Q: What does DD-PBE0 on HSE06 geometries give for $\mathrm{Mo_{Al}}$ in aluminium nitride (AlN) (charge +1, spin 1, about C3v symmetry, nucleus: Al with 4 N at 1.89 to 1.91 Å, 3.22 Å from the atom with the most spin, mean of 3 alike) (remark: the isotropic part lacks core polarization)?
A: The isotropic ²⁷Al hyperfine coupling a is 7.86 MHz and the axial ²⁷Al hyperfine coupling b (A∥ = a + 2b) is 0.97 MHz.